formula; space group; functional; net magnetic moment [μB per atom]
monoclinic Ti4Ni2Pt3; #12; r2SCAN meta-GGA; 0.00
orthorhombic Ba2Sr; #71; r2SCAN meta-GGA; 0.03
monoclinic Tl3Ac2PuSe6; #12; r2SCAN+rVV10; 0.42
cubic Ba2CeNpO6; #225; r2SCAN+U; 0.30
monoclinic GaIrO4; #14; r2SCAN meta-GGA; 0.00
MnCoP2; Pmn21; r2SCAN meta-GGA; 0.00
SrCaMnSe3; Pnma; r2SCAN+rVV10; 0.00
tetragonal potassium hexachloroniobate(IV) (K2NbCl6); #128; r2SCAN+rVV10; 0.11
KSr2Cr2F11; I4/mmm; r2SCAN+U; 0.00
triclinic KNaMnSi4O10; #2; r2SCAN+U; 0.00
KBaGdMo3O12; C2; r2SCAN meta-GGA; 0.00
cubic Ba4GaNb3O12; #229; r2SCAN meta-GGA; 0.10